| Crystal | Symmetry | Method | Cell volume per atom [Å³/atom] |
|---|---|---|---|
| ordered CdS₀.₂Te₀.₈ | R-3m | GGA-PBEsol | 26 |